| Crystal | Symmetry | Case | Functional | Remark | Electron effective mass [m_e] |
|---|---|---|---|---|---|
| Sn$_2$SiGeO$_8$ | Immm, No. 71 | -2.25% biaxial strain in (001), no Poisson relaxation | GGA-PBE | - | 0.27 |
| PbCdSSe | R3m | - | LDA (VWN) | - | 0.21 |
| Cs$_4$CdNi$_3$F$_{12}$ (cesium cadmium nickel fluoride) | R$\bar{3}$m, No. 166 | +3.6% biaxial strain in (0001), no Poisson relaxation | GGA-PBEsol | doubtful | 7.33 |
| Hf3SnO8 | I-42m | - | GGA-PBE | - | 0.67 |
| InGa$_6$AlN$_8$ (indium gallium aluminum nitride) | Cm, No. 8 | -3% strain applied along the [100] axis | LAK | - | 0.21 |
| Ge$_2$SiN$_4$ | I$\bar{4}$2d, No. 122 | - | GGA-PBEsol | - | 0.31 |
| YLuTa$_2$O$_8$ (yttrium lutetium tantalum oxide) | C2, No. 5 | - | GGA-PBEsol | - | 1.44 |
| PbBiFeTiO6 | Imm2 | -1.5% biaxial strain in the (100) plane | GGA-PBEsol | - | 1.48 |
| Ga$_4$Al$_4$P$_3$As$_5$ | Pm, No. 6 | uniaxial ε_[010] = +1.6%, ε$_⊥$ = 0 | r²SCAN | - | 0.18 |
| Pb$_8$SSe$_7$ | Pmmm, No. 47 | - | rev-vdW-DF2 | doubtful | 0.13 |
| Ga$_2$S$_2$Te | I4$_1$md, No. 109 | +2.4% biaxial strain parallel to (001) | LDA | doubtful | 0.41 |
| spinel ZnRh$_2$O$_4$ | - | - | revPBE | - | 0.52 |
| CdSnO$_3$ (cadmium tin oxide) | R32, No. 155 | +0.8% biaxial strain parallel to (11$\bar{2}$0) | GGA-PBE | - | 0.15 |
| tetragonal PbVO$_3$ | - | +2.25% biaxial strain in (001), no Poisson relaxation | GGA-PBEsol | doubtful | 4.73 |
| Ge4SSeTe2 | Pm | - | rev-vdW-DF2 | doubtful: the gap is so narrow that the bands may be inverted | 0.32 |
| Zn$_4$SeTe$_3$ | R3m, No. 160 | - | TPSS | - | 0.12 |
| c-ZrO$_2$ | - | - | PBE+U | - | 0.76 |
| Ga$_2$B$_2$N$_3$As | Pmm2, No. 25 | pressurized to 4 GPa | rVV10 | - | 0.21 |
| TiSiO$_4$ | P6$_3$, No. 173 | - | GGA-PBEsol | - | 2.77 |
| ScYSi$_2$O$_7$ | C2, No. 5 | - | LDA | - | 1.80 |
| CaZnO$_2$ (calcium zinc oxide) | I4$_1$/amd, No. 141 | - | PBE+D3(BJ) | - | 0.34 |
| Ge$_7$Se$_6$Te | C2/m, No. 12 | - | LAK | - | 0.27 |
| Ga$_2$AlAs$_2$P | I$\bar{4}$m2, No. 119 | - | PBE+D3 | - | 0.07 |
| PbCd$_3$S$_2$Se$_2$ | Cm, No. 8 | -2% biaxial strain parallel to (100) | GGA-PBEsol | - | 0.30 |